First-principles data

We ran r2SCAN with HSE06 band edges on Al in an interstitial position ($\mathrm{Al_{i}}$) in tetragonal zirconium(IV) oxide (μ$_{i}$ = μ$_{i}$(pure element) for every species) (remark: a lower state may be missing; not checked against measurements) and found that its formation energy with Fermi level in mid gap is -1.59 eV and its most stable charge with Fermi level in mid gap is 3 e.